Computed values

amorphous GeO2, reaction Ge-O + NH3 → Ge-NH2 + H-O of one molecule with one Ge-O bond, at one 1.77 Å bond picked for a low transition state, with the attacked Ge bonded to 4 O, and the leaving O to 2 Ge at an angle of 114° to the bond, in the product / r²SCAN+rVV10 (remark: a learned potential made the glass) / Ge···O separation of the attacked centre and the leaving atom: 3.38 Å / distance of the molecule's nitrogen atom from the attacked germanium atom: 1.82 Å / distance between the N of the molecule and the transferred H: 1.68 Å / O(leaving)–H(transferred) distance: 1.00 Å